First-principles data

1. C16H8Br2N2 (space group Cc): hybrid DFT (HSE06) calculated band-gap energy 2.91 eV
2. Cu2RhSn (space group P4/mmm): DFT (r2SCAN) unscreened Drude plasma frequency ħω_p 5.97 eV, lowest bare plasma energy over all polarisations 4.52 eV, lowest-energy plasmon 15.42 eV, Q_LSP (−ε′/ε″) at 633 nm 0.22, solar absorptance of an opaque sample 40 %, daylight transmission at 10 nm thickness 34 %
3. Sc3Ag2Sn4 (space group C2/m): DFT (r2SCAN) DOS at the Fermi level 0.43 per eV per atom
4. RbBe2InF8 (space group C2/m): DFT (r2SCAN) energy above hull (E_hull) 19 meV per atom, cohesive energy 4.69 eV atom⁻¹, crystal density 3.39 g/cm^3